[PBEsol] TiNbIn (space group I4mm): density of states within about 0.2 eV of the Fermi level = 1.173 states/eV per atom, mean Fermi velocity = 2.393 10⁵ m/s, Drude plasma energy (mean over directions) = 3.506 eV, Drude plasma energy (in the basal plane) = 3.901 eV, Drude plasma energy (along c) = 2.539 eV, resistivity times mean free path, ρλ (mean over directions) = 11.52 10⁻¹⁶ Ω m²